When Mg3ScTe4 [Cmmm] is calculated with PET-OMat-S (machine-learned potential), the isotropic shear modulus μ (Hill approximation) is 24.85 GPa, the polycrystalline Young's modulus (Hill) is 63.21 GPa, the Poisson's ratio (Hill) is 0.272, the longitudinal wave velocity of the polycrystalline aggregate is 4.033 km/s, the polycrystalline transverse sound velocity is 2.257 km/s and the ΘD (elastic) is 250.2 K.
When TaNbRu2Cu4 [Pmm2] is calculated with MACE-MPA-0 (machine-learned potential), the isotropic shear modulus μ (Hill approximation) is 56.39 GPa, the polycrystalline Young's modulus (Hill) is 154.0 GPa, the Poisson's ratio (Hill) is 0.365, the longitudinal wave velocity of the polycrystalline aggregate is 4.930 km/s, the polycrystalline transverse sound velocity is 2.273 km/s and the ΘD (elastic) is 317.2 K.
We ran SevenNet-0 (machine-learned potential) on Co7Cu [Fm-3m] and found that its isotropic shear modulus μ (Hill approximation) is 43.70 GPa, its polycrystalline Young's modulus (Hill) is 119.5 GPa, its elastic stiffness c11 is 188.1 GPa, its elastic stiffness c12 is 130.4 GPa, its elastic stiffness c44 is 57.73 GPa and its Poisson's ratio (Hill) is 0.367.
When LaY2RhPd2In3 [Amm2] is calculated with MACE-MPA-0 (machine-learned potential), the isotropic shear modulus μ (Hill approximation) is 26.29 GPa, the polycrystalline Young's modulus (Hill) is 71.14 GPa, the Poisson's ratio (Hill) is 0.353, the longitudinal wave velocity of the polycrystalline aggregate is 3.839 km/s, the polycrystalline transverse sound velocity is 1.829 km/s and the ΘD (elastic) is 215.6 K.
When CeRu2BP [Cmcm] is calculated with MACE-MPA-0 (machine-learned potential), the isotropic shear modulus μ (Hill approximation) is 64.57 GPa, the polycrystalline Young's modulus (Hill) is 172.2 GPa, the Poisson's ratio (Hill) is 0.334, the longitudinal wave velocity of the polycrystalline aggregate is 5.616 km/s, the polycrystalline transverse sound velocity is 2.804 km/s and the ΘD (elastic) is 375.4 K.
When Sc3AlSe3S3 [R3] is calculated with MACE-MPA-0 (machine-learned potential), the isotropic shear modulus μ (Hill approximation) is 33.91 GPa, the polycrystalline Young's modulus (Hill) is 87.96 GPa, the elastic stiffness c11 is 112.9 GPa, the elastic stiffness c12 is 51.16 GPa, the elastic stiffness c13 is 50.51 GPa and the elastic stiffness c33 is 120.0 GPa.
We ran PET-OMat-S (machine-learned potential) on Hf2NbIn [Cmcm] and found that its isotropic shear modulus μ (Hill approximation) is 46.28 GPa, its polycrystalline Young's modulus (Hill) is 122.4 GPa, its Poisson's ratio (Hill) is 0.322, its longitudinal wave velocity of the polycrystalline aggregate is 3.962 km/s, its polycrystalline transverse sound velocity is 2.029 km/s and its ΘD (elastic) is 245.8 K.
When Li2Ga2SiS6 [Cc] (lattice fixed to that of Li2In2SiS6) is calculated with r2SCAN, the isotropic shear modulus μ (Hill approximation) is 20.07 GPa, the polycrystalline Young's modulus (Hill) is 47.30 GPa, the Poisson's ratio (Hill) is 0.178, the longitudinal wave velocity of the polycrystalline aggregate is 4.506 km/s and the polycrystalline transverse sound velocity is 2.819 km/s.